First-principles data

Calculations on TlInCuCl2Br2 (Cmcm) with DFT-PBEsol (remark: doubtful: the cell and its end members may not have kept one structure) yield a Tl2CuCl2Br2–In2CuCl2Br2 mixing energy (I4/mmm endmembers as reference) of -2.385 meV/atom. With DFT-PBEsol, we obtain for Cu2InTl3Cl4Br4 (Amm2) (remark: doubtful: the cell and its end members may not have kept one structure) a Tl2CuCl2Br2–In2CuCl2Br2 mixing energy (I4/mmm endmembers as reference) of -1.933 meV/atom.